{"formula": "Hf2As", "sg": "I4/mmm", "xc": "PBEsol", "density of electronic states g(E) within roughly 0.4 eV on either side of the Fermi level [states/eV per atom]": 0.551}
{"formula": "Mn2Ir5Rh5", "sg": "Pmma", "case": "2/2 superlattice", "xc": "r2SCAN", "density of electronic states g(E) within roughly 0.4 eV on either side of the Fermi level [states/eV per atom]": 0.939, "near-E_F spin polarization [%]": 27.58, "highest spin magnetic moment among all atomic sites [μ_B]": 3.428}
{"formula": "Ba2Cu2BiAs", "sg": "P-6m2", "case": "1/1 superlattice", "xc": "vdW-DF2", "density of electronic states g(E) within roughly 0.4 eV on either side of the Fermi level [states/eV per atom]": 0.235}
{"formula": "PrNi2In", "sg": "Pmma", "xc": "PBEsol", "density of electronic states g(E) within roughly 0.4 eV on either side of the Fermi level [states/eV per atom]": 2.315, "near-E_F spin polarization [%]": 75.10, "highest spin magnetic moment among all atomic sites [μ_B]": 1.851}
{"formula": "TiNiPt2AlGa", "sg": "Pmm2", "case": "2/2 superlattice", "xc": "r2SCAN+rVV10", "density of electronic states g(E) within roughly 0.4 eV on either side of the Fermi level [states/eV per atom]": 0.634}
{"formula": "Ca2Al4SnGe", "sg": "Cmmm", "xc": "vdW-DF2", "density of electronic states g(E) within roughly 0.4 eV on either side of the Fermi level [states/eV per atom]": 0.474}
{"formula": "Sc3Sb2Te", "sg": "P-3m1", "xc": "r2SCAN", "density of electronic states g(E) within roughly 0.4 eV on either side of the Fermi level [states/eV per atom]": 0.425}
{"formula": "Sc2NiRuGa2", "sg": "Pmma", "case": "1/1 superlattice", "xc": "r2SCAN", "density of electronic states g(E) within roughly 0.4 eV on either side of the Fermi level [states/eV per atom]": 0.729}
{"formula": "Cu3Au-type TiIr3", "xc": "HSE06", "density of electronic states g(E) within roughly 0.4 eV on either side of the Fermi level [states/eV per atom]": 0.523}
{"formula": "ZnCoPd6", "sg": "P-3m1", "case": "2/2 superlattice", "xc": "PBEsol", "density of electronic states g(E) within roughly 0.4 eV on either side of the Fermi level [states/eV per atom]": 1.145, "near-E_F spin polarization [%]": -35.89, "highest spin magnetic moment among all atomic sites [μ_B]": 2.067}
{"formula": "CaHgGe", "sg": "P6_3/mmc", "xc": "MS2", "remark": "doubtful", "density of electronic states g(E) within roughly 0.4 eV on either side of the Fermi level [states/eV per atom]": 0.225}
{"formula": "SrRhNiBiSb", "sg": "P4/nmm", "case": "1 + 1 superlattice", "xc": "TPSS", "density of electronic states g(E) within roughly 0.4 eV on either side of the Fermi level [states/eV per atom]": 0.651}